DD-PBE0 on HSE06 geometries run on h-BN in P63/mmc, Be on B's site next to C on N's site, at the measured lattice, charge 0, spin 1, about C2v symmetry, nucleus: N with 2 B at 1.41 to 1.42 Å and 1 Be at 1.51 Å, 2.75 Å from the atom with the most spin, mean of 2 alike (remark: the ground state is unsure) finished: isotropic ¹⁴N hyperfine coupling a = 3.53 MHz, axial ¹⁴N hyperfine coupling b (A∥ = a + 2b) = 1.23 MHz, quadrupole coupling eQVzz/h of ¹⁴N = -1.70 MHz, net spin on the atom (in its Voronoi cell) = 0.041 electrons
HSE06 run on w-aluminum nitride, Zr_{Al} center, charge 0, spin 1/2, about Cs symmetry, nucleus: N with 3 Al at 1.87 Å and 1 Zr at 2.22 Å, 2.22 Å from the atom with the most spin finished: isotropic ¹⁴N hyperfine coupling a = -2.74 MHz, axial ¹⁴N hyperfine coupling b (A∥ = a + 2b) = 1.58 MHz, quadrupole coupling eQVzz/h of ¹⁴N = 0.45 MHz, field-gradient asymmetry η = 0.41, net spin on the atom (in its Voronoi cell) = 0.053 electrons, net s spin on the atom (in its PAW sphere) = -0.001 electrons
r²SCAN on HSE06 geometries run on wurtzite gallium(III) nitride, Si_{Ga}-Fe_{Ga} pair, charge +1, spin 5/2, about C1 symmetry, nucleus: N with 3 Ga at 1.94 to 1.96 Å and 1 Fe at 1.96 Å, 1.96 Å from the atom with the most spin (remark: in a test radical the isotropic part was over 25% off the all-electron value) finished: isotropic ¹⁴N hyperfine coupling a = 6.50 MHz, axial ¹⁴N hyperfine coupling b (A∥ = a + 2b) = 1.04 MHz